Simulation summary

Q: What does r2SCAN give for Cl trapped at a vacancy of Hf in HfC (Fm-3m) (Cl next to 5 Hf and 5 C, host C displaced off the lattice sites) (remark: not checked against measurements; the lone vacancy reconstructs, with host C displaced off the lattice sites)?
A: The binding energy of interstitial chlorine to the vacancy excluding ZPE (positive for attraction) is 6.41 eV and the E_bind(Cl_i–vacancy) incl. ZPE (attraction positive) is 6.41 eV.

Task: estimate the r2SCAN result for Cl trapped at a vacancy in cubic Au (gold) (Fm3̄m, #225) (Cl next to 12 Au) (remark: not checked against measurements; the small cell strains the interstitial, raising its energy).
Answer: binding energy of interstitial chlorine to the vacancy excluding ZPE (positive for attraction) 2.44 eV and E_bind(Cl_i–vacancy) incl. ZPE (attraction positive) 2.46 eV

Q: What does PBEsol on rescaled r2SCAN geometries give for Cl trapped at a vacancy of Al in hexagonal Ta₂AlC (P6₃/mmc, #194) (Cl next to 3 Ta) (remark: not checked against measurements)?
A: The binding energy of interstitial chlorine to the vacancy excluding ZPE (positive for attraction) is 2.64 eV and the trapping energy of interstitial chlorine at the vacancy (positive if trapping is favourable, including r2SCAN zero-point energy) is 2.64 eV.

Q: What does r2SCAN give for Cl trapped at a vacancy in cubic W (wolfram) (Pm3̄n, #223) (the lowest of the inequivalent W sites, Cl next to 8 W) (remark: not checked against measurements)?
A: The binding energy of interstitial chlorine to the vacancy excluding ZPE (positive for attraction) is 5.57 eV and the E_bind(Cl_i–vacancy) incl. ZPE (attraction positive) is 5.61 eV.